Computed values

r2SCAN on HSE06 geometries predicts that a Ta_Hf-Zr_Hf pair in monoclinic HfO2 (charge -1, spin 1, about C1 symmetry, nucleus: O with 2 Hf at 2.00 to 2.08 Å and 1 Ta at 2.12 Å, 2.12 Å from the atom with the most spin) (remark: in a test radical the isotropic part was over 25% off the all-electron value) has a ¹⁷O isotropic hyperfine coupling constant of -0.65 MHz and an anisotropic ¹⁷O hyperfine coupling constant b (A∥ = a + 2b) of -1.56 MHz.